Simulation summary

Formula & Symmetry & System & Theory & Remark & Result \\
\hline
hexagonal CaCo$_3$Ga$_2$ & P6/mmm, no. 191 & Ti$_{\mathrm{Ca}}$, 1 in 6 & DFT-r2SCAN & doubtful & average DOS within approximately ±0.4 eV of the Fermi level 0.673 states/eV per atom; spin polarization P close to the Fermi level -41.71 %; net magnetic moment of the simulation cell (spin only) 24.82 μB; largest local magnetic moment (spin contribution) 1.783 μB \\
monoclinic VSn$_2$TaTe$_8$ & P2/m, no. 10 & - & r²SCAN+D3(BJ) & - & magnetization M 0.12 Bohr magnetons per atom \\
tetragonal Ir$_4$Al(100) surface & I4/m, no. 87 & 9.0 Å film & DFT (LDA) & - & average DOS within approximately ±0.2 eV of the Fermi level 0.926 states/eV per atom \\
orthorhombic USeTe & Pnma, no. 62 & - & DFT-PBEsol & - & cell parameter a 7.717 Å; b lattice parameter 4.163 Å; unit cell dimension c 9.148 Å; crystal density 10.05 g/cm3; mean NN distance 2.956 Å; shortest interatomic distance d$_{min}$ 2.841 Å \\
orthorhombic Ag$_2$Nb$_2$Se$_5$S & Amm2, no. 38 & - & SG4 & doubtful: it includes the strain energy of another functional's geometry & ΔE$_{mix}$ vs. Cmcm AgNbSe$_3$ and Cmcm AgNbS$_3$ -3.964 meV atom⁻¹ \\
tetragonal Mg$_2$Cd$_3$HgTe$_6$ & P$\bar{4}$m2, no. 115 & In$_{\mathrm{Mg}}$, 1 in 8 & DFT-HSE06 & doubtful: it includes the strain energy of another functional's geometry & substitution energy 2.09 eV \\
cubic CaY$_2$O$_4$ & Fd$\bar{3}$m, no. 227 & - & DFT-r2SCAN & - & computed largest energy gap near the Fermi level 4.803 eV; computed E$_{LUMO}$ − E$_{HOMO}$ 4.803 eV \\
tetragonal Y$_4$Ag$_3$Zn & P4/mmm, no. 123 & Au$_{\mathrm{Zn}}$, 1 in 4 & SCAN+rVV10 & - & average DOS within approximately ±0.4 eV of the Fermi level 0.623 states/eV per atom \\
hexagonal Sc$_4$GaAlN$_2$(11$\bar{2}$0) surface & P$\bar{6}$m2, no. 187 & 6.4 Å film & r²SCAN+SOC & - & WF 2.90 eV \\
monoclinic Pb$_3$S$_2$Se(010) surface & P2$_1$/m, no. 11 & 9.0 Å film & DFT-r2SCAN & - & vertical distance between the film's topmost and bottommost nuclei 6.010 Å \\
orthorhombic Sr$_2$SnSe$_4$ & Ama2, no. 40 & Bi$_{\mathrm{Se}}$ (4-fold site), 1 in 16 & WC & doubtful: it includes the strain energy of another functional's geometry & substitution energy 2.64 eV \\
SrCa3Pd4 & P4/mmm & neutral Ca interstitial, 32-atom cell, from the pure elements & optPBE-vdW & doubtful: it includes the strain energy of another functional's geometry & formation enthalpy 2.50 eV \\